DFT results

cubic InAl3As4 (P-43m), H-on-As substitution (H(As)), ordered alloy by r²SCAN -> nearest-neighbour H–Al distance, charge state -2 1.60 Å, displacement of H from the lattice site in charge state -2 1.12 Å